Calculated properties

1. SiH2Cl2 adsorbed on Co/Si-terminated CoSi(100) precovered with 3.4 CO per nm², 1.17 nm² cell: RPBE//rev-vdW-DF2 (remark: the same calculation in rev-vdW-DF2 missed its lab check on clean surfaces) adsorption energy E_ads (negative = bound) -0.69 eV